Computed values

gas-phase reaction Al(C2H5)2(dmap) → Al(C2H5)2 + dmap, dmap: 1-dimethylamino-2-propoxide | ωB97M(2)//PBE0-D3(BJ) (remark: not checked against measurements) | reaction enthalpy at 298 K: 584.4 kJ/mol
elementary step *NO → *N + *O on Cu(111) | harmonic transition-state theory on r²SCAN+rVV10//rev-vdW-DF2 (remark: the same calculation in rev-vdW-DF2 missed its lab check on barriers) | log10 of the forward rate constant in s⁻¹ (200 °C): -1.9 | log10 of the forward rate constant in s⁻¹ (300 °C): 0.6 | log10 of the forward rate constant in s⁻¹ (400 °C): 2.3 | log10 of the backward rate constant in s⁻¹ (300 °C, per site at unit coverages): -3.5
bare (111)-oriented silver surface, ordered monolayer of the thiol C12H10S (R-SH → RS* + ½ H2, R = biphenyl-4-yl), grafting density 4.63 molecules/nm², 2 per simulation cell | rev-vdW-DF2 (remark: this kind of calculation missed its lab check; without the metal adatoms that real thiolates bind; such changes were mostly too negative) | change in work function on coating: -0.71 eV
gas-phase reaction Al(CH3)2F → Al(CH3)F + CH3 | a collision-limit estimate on ωB97M-V//PBE0-D3(BJ) with Lindemann falloff (remark: not checked against measurements) | log10 of an upper bound on the rate constant in s⁻¹ (300 °C, in 100 Pa of N2): -14.7
Si-O bond-breaking reaction between the SiON model cluster Si(NH2)2(OH)-OSiH3 and water in aqueous solution, in neat water with 3 additional explicit waters, associative route | r²SCAN-D4/SMD//B3LYP-D4 (remark: this method missed its lab check) | Gibbs energy of the reactant complex relative to the separated reactants (25 °C): 6.3 kJ/mol | Gibbs energy of the first transition state relative to the separated reactants (Si-O forms and 2 H transfers, 25 °C): 42.4 kJ/mol | Gibbs energy of the first intermediate relative to the separated reactants (adduct, 25 °C): -16.8 kJ/mol | Gibbs energy of the second transition state relative to the separated reactants (H transfer, 25 °C): -7.3 kJ/mol | Gibbs energy of the second intermediate relative to the separated reactants (adduct, 25 °C): -12.4 kJ/mol | Gibbs energy of the third transition state relative to the separated reactants (Si-O forms and H transfer, 25 °C): 35.7 kJ/mol
hydrogen-passivated silicon (001) 2×1 surface at −1.5% strain parallel to the surface, reaction BH3(g) + H* → BH2* + H2(g) (exchange with a surface group; the two bonds swap partners) at a surface Si atom, cell cross-section 2.29 nm² parallel to the surface | r²SCAN+rVV10 | length of the new B-Si bond in the product: 1.92 Å
(Al, Ta) co-doped rutile TiO2 with 1 Al and 1 Ta on Ti sites in 8 formula units, (101) layer lattice-matched by strain to RuO2, lowest in energy of the arrangements tried, space group P1, parent rutile cell axes, single domain under constant strain at 0 K | r²SCAN+rVV10 with PBEsol's Born charges and ε∞ (remark: this method missed its lab check; for one orientation of the dopants; undoped rutile TiO2 comes out much too soft) | permittivity between fields of ±1 MV/cm (normal to the film): 103 | polarization induced by 1 MV/cm (normal to the film, in the stiffer sense): 8.49 μC/cm² | energy density stored at 1 MV/cm (normal to the film, in the stiffer sense): 4.11 J/cm³
amorphous mixed oxide of indium, gallium and zinc in the atomic proportions 1:1:4, O atom (bonded to 2 In and 2 Zn at 2.01 to 2.17 Å), pristine, quenched model 3 | LAK on r²SCAN geometries (remark: such values missed their lab check; a learned potential made the glass) | quadrupole coupling C_Q of ¹⁷O: -3.33 MHz
CH3NH2 adsorbed on the (111) facet of NiSi2 with Si as the terminating layer | detailed balance with unit sticking on optB88-vdW//rev-vdW-DF2 (remark: the same calculation in rev-vdW-DF2 missed its lab check on binding energies) | log10 of the desorption rate constant in s⁻¹ (200 °C): 6.1 | log10 of the desorption rate constant in s⁻¹ (300 °C): 7.8 | log10 of the desorption rate constant in s⁻¹ (400 °C): 9.1
amorphous In-Ga-Zn oxide (In:Ga:Zn = 2:3:1), Zn atom (bonded to 4 O; 3.79 Å from the defect) at an O vacancy (charge 0; the missing O was bonded to 1 In and 2 Ga; nearest metals In at 1.4 Å, Ga at 2.0 Å, Ga at 2.5 Å, Zn at 3.5 Å and Ga at 3.5 Å) | DFT-r2SCAN (remark: not checked against measurements; a learned potential made the glass; with the core hole its sign may differ) | initial-state Zn 1s binding-energy shift (relative to its element's mean in the defect-free film): 0.21 eV | initial-state Zn 1s binding-energy shift (relative to the same atom without the defect): -0.06 eV
wurtzite GaN doped with 12.5% B on the cation sites, σ = 0, single SQS configuration, Ga42B6N48 | DFT (LDA) (remark: not checked against measurements; functionals disagree widely) | electromechanical coupling kt²: 0.7 %
single gas-phase pair of neutral Cr and Mn atoms, lowest electronic state found, relative to the separated-atom limit | scalar-relativistic Hartree-Fock (remark: not checked against measurements) | interaction energy (0.5 Å apart): 1069.5 eV | interaction energy (0.6 Å apart): 536.1 eV | interaction energy (0.7 Å apart): 285.0 eV | interaction energy (0.8 Å apart): 162.2 eV | interaction energy (0.9 Å apart): 98.16 eV | interaction energy (1 Å apart): 62.37 eV
H2O2-mediated oxidation of the Si–Si bond of Si(GeH3)2(OH)-SiH3 (a molecular model of SiGe) in water, stepwise oxidation mechanism, 3 additional explicit waters, etchant concentration 1 mol/L | r²SCAN-D4/SMD//B3LYP-D4 (remark: this method missed its lab check) | Gibbs energy of the reactant complex relative to the separated reactants (25 °C): 17.5 kJ/mol | Gibbs energy of the intermediate relative to the separated reactants (adduct, 25 °C): 61.6 kJ/mol | Gibbs energy of the second transition state relative to the separated reactants (Si-O forms, Si-Si breaks, O-O breaks and H transfer, 25 °C): 63.8 kJ/mol | Gibbs energy of the product complex relative to the separated reactants (25 °C): -492.1 kJ/mol
a-HfO2 with 6.7 F/nm², reaction Hf(NMe2)* + F* + Ga(NMe2)3(g) → Hf(NMe2)2* + GaF(NMe2)2(g) at a top Hf atom (originally bonded to 5 F and 1 O), simulation cell with a 1.19 nm² cross-section parallel to the surface | HSE06-D3(BJ)//r²SCAN+rVV10 (remark: not checked against measurements; one patch of a glass that a learned potential made; the surface is metastable, as it has a lower form) | reaction energy of the ligand's uptake: -0.11 eV
amorphous ZrSiO4, reaction Si-O + H2O → Si-OH + H-O of one molecule with one Si-O bond, at one 1.62 Å bond picked for a low product, with the attacked Si bonded to 4 O, and the leaving O to 1 Si and 2 Zr at angles of 90° and 171° to the bond | PBE0-D3(BJ) on r²SCAN+rVV10 geometries (remark: a learned potential made the glass; the attacked bond doesn't fully break) | theoretical gap of the cell at Γ (in the product): 6.21 eV
BPSG with an atomic ratio B:P:Si = 3:2:14 (modeled as Si28B6P4O75), reaction B-O + NH3 → B-NH2 + H-O of one molecule with one B-O bond, local environment of one typical 1.37 Å bond: 3 O around the attacked B, 1 B and 1 Si around the departing O, with a 138° bond angle at the latter | transition-state theory on r²SCAN+rVV10 (remark: not checked against measurements; the glass is a bond-switching model; may be several orders of magnitude too high; no tunnelling or back reaction) | log10 of the rate constant in s⁻¹ (once the molecule is beside the bond, 25 °C): -12.1 | log10 of the rate per bond in s⁻¹ (in equilibrium with the gas at 1 bar, 25 °C): -12.1